Calculated properties

Crystal	Space group	System	Theory	Hf Bader charge (one atom, 4.4 Å from the defect center) [e]	Hf Bader charge (one atom, 4.5 Å from the defect center) [e]
monoclinic HfO2	P2_1/c, #14	pair made of substitutional Mg on the Hf site and substitutional Sn on the Hf site (Mg_Hf–Sn_Hf), q = 0	r2SCAN	2.65	2.63